Simulation summary

magnesium arsenide (MgAs$_2$) [I4$_1$22, tetragonal]
functional: DD-r2SCANH with spin-orbit coupling
excess of the least direct gap over the band gap by DD-r2SCANH: 0.00 eV

HfNb2C3 [P-3m1]
functional: derived from Eliashberg theory (on r2SCAN's linear response, with PBEsol's spin-orbit correction)
depairing current density without defects: 55 MA/cm²

gallium niobium oxide (GaNbO$_4$) [I4$_1$md, tetragonal]
functional: r2SCAN+U
net magnetic moment: 0.00 μB per atom

Sc2Ti2O7 [C2/m]
functional: r2SCAN
lattice thermal conductivity along a at 300 K by the Boltzmann equation in r2SCAN: 7.61 W/(m K)
lattice thermal conductivity along b at 300 K by the Boltzmann equation in r2SCAN: 6.34 W/(m K)
lattice thermal conductivity along c at 300 K by the Boltzmann equation in r2SCAN: 6.34 W/(m K)
free path beyond which half of the heat is carried at 300 K by the Boltzmann equation in r2SCAN: 38.1 nm
mean lattice thermal conductivity with one isotope of each element at 300 K by the Boltzmann equation in r2SCAN: 6.78 W/(m K)
share of the heat-carrying phonons' scattering that is by four-phonon collisions at 300 K by the Boltzmann equation in r2SCAN: 14.3 %

barium tin oxide (Ba$_2$Sn$_3$O$_8$) [C2/m, monoclinic]
functional: an optimally tuned hybrid with spin-orbit coupling
calculated band gap: 4.76 eV

O$_5$PdSe$_2$ [C2/c, monoclinic]
functional: HSE06+D3
calculated least direct gap: 3.00 eV
calculated band gap with spin-orbit coupling: 2.98 eV
density: 4.99 g/cm³
energy above competing phases: -17 meV/atom

strontium gallium nitride (Sr$_3$Ga$_3$N$_5$) [P$\bar{1}$, triclinic]
functional: r2SCAN
lattice thermal conductivity in r2SCAN at 300 K in the best direction: 4.33 W/(m K)

AsSc$_4$Se$_2$ [Cmcm, orthorhombic]
functional: r2SCAN
bulk modulus: 86 GPa

Mg2Cd3TeS4 [Cmc21]
functional: r2SCAN
net magnetic moment: 0.00 μB per atom

yttrium copper telluride (YCuTe$_2$) [P2/m, monoclinic]
functional: r2SCAN+rVV10
density: 6.16 g/cm³
energy above competing phases: 22 meV/atom
cohesive energy: 4.43 eV/atom

RbCaF3 [Pnma]
functional: HSE06
calculated least direct gap: 8.80 eV
observed: RbCaF3 (Pm-3m): band gap 10.9 eV

intermetallic CaLa$_2$In$_3$ [P$\bar{3}$m1, trigonal]
functional: r2SCAN+rVV10
density: 6.16 g/cm³
energy above competing phases: 14 meV/atom
cohesive energy: 3.73 eV/atom
states at Fermi level: 0.56 per eV per atom

ordered Mg$_{1.5}$Zn$_{0.5}$Au [Cmmm, orthorhombic], (131) surface plane
functional: r2SCAN
work function: 3.98 eV

aluminum boride (AlB) [R3m, rhombohedral]
functional: r2SCAN
bulk modulus: 138 GPa

Zr4Ta2C5 [C2/m]
functional: phonons alone in r2SCAN, at 300 K
mean free path of electrons at 300 K in r2SCAN: 8.9 nm

lanthanum telluride (La$_5$Te$_7$) [C2/m, monoclinic]
functional: r2SCAN
least plasma energy over polarisations: 0.74 eV
ratio of the second-greatest to the greatest of the three principal plasma energies: 0.48
share of sunlight that a flat surface absorbs: 73 %
transmittance of daylight through a film 10 nm thick: 65 %
plasmonic quality −ε1/ε2 at 633 nm: 0.00
reflectance at 633 nm: 26 %